First-principles data

Ba2VO4 [#14] / HSE06, on the structure from r2SCAN+U, of the electrons alone, at long wavelengths / n (HSE06) 1.922 / HSE06-calculated refractive-index anisotropy Δn 0.052
ScNi5 [F-43m] / DFT-r2SCAN / formation energy from the elements -0.23 eV/atom
Ag2CdSnTe3S [#1], temperature: 300 / DFT-HSE06 / phonon thermal conductivity in the direction of highest conductivity at 300 K from HSE06 Boltzmann transport calculations 1.11 W m⁻¹ K⁻¹ / mean lattice contribution to the thermal conductivity at 300 K with all elements monoisotopic (Boltzmann equation, HSE06) 1.04 W m⁻¹ K⁻¹ / proportion of heat-carrying phonon scattering due to 4-phonon interactions at 300 K (Peierls-Boltzmann equation, HSE06 hybrid functional) 23.5 % / MFP below which phonons contribute 50% of κ_lat at 300 K (HSE06, BTE) 77.3 nm / HSE06 lattice thermal conductivity in the a direction at 300 K from the phonon BTE 1.05 W m⁻¹ K⁻¹ / lattice contribution to the thermal conductivity along b at 300 K (Boltzmann transport, HSE06 hybrid functional) 0.99 W m⁻¹ K⁻¹
PdTeI2 [#11] / r2SCAN+rVV10 / atomic volume 30.7 Å³ per atom